compound, symmetry, system, method, remark, result
rhombohedral Ca2Rh3Ni, "R-3m, no. 166", -, DFT (PBEsol), -, K_0 133 GPa
orthorhombic Sc2AgGa3, "Pmm2, no. 25", under 16 GPa, r2SCAN meta-GGA, without LO-TO splitting, highest-frequency Γ mode without LO–TO splitting 305 cm-1
orthorhombic MgMn2Se2Te, "Imm2, no. 44", -, DFT-LDA, not the ground state, net magnetic moment μ 1.67 Bohr magnetons per atom
tetragonal Cs2MgH4, "I4/mmm, no. 139", "ε_[100] = +0.8%, uniaxial", GLLB-SC, -, calculated energy gap 6.33 eV
tetragonal W2GeSi3, "P4mm, no. 99", -, DFT-LDA, -, formation enthalpy -0.32 eV per atom
LiBiF4, I41/amd, -, DFT (PBEsol), -, conduction-band effective mass 1.02 m₀
orthorhombic Li3VS2Se2, "Cmm2, no. 35", -, DFT (PBEsol), -, formation enthalpy -1.01 eV per atom
tetragonal YBaCuFeO5, "P4mm, no. 99", -, r2SCAN meta-GGA, not the ground state, frequency of the lowest Γ-point optical mode (negative values denote imaginary frequencies) 90.26 cm-1
tetragonal V2Cr3, "I4/mmm, no. 139", biaxially strained by +0.5% in the (110) plane, MACE-MPA-0 (machine-learned potential), without LO-TO splitting, highest-frequency Γ mode without LO–TO splitting 310 cm-1
orthorhombic K2TaNbO6, "Imm2, no. 44", biaxially strained by +2% in the (010) plane, DD-r2SCANH+SOC, -, calculated minimum vertical band gap 4.550 eV
tetragonal Sc3Cu2Zn, "P4/mmm, no. 123", "ε_[110] = +0.5%, uniaxial", MACE-MPA-0 (machine-learned potential), -, "energy relative to the unstrained structure 0.154 meV/atom; σ (uniaxial, tension positive) 0.556 GPa"
tetragonal Zr2TiAu, "P4/mmm, no. 123", -, AM05, -, frequency of the lowest Γ-point optical mode (negative values denote imaginary frequencies) 92.30 cm-1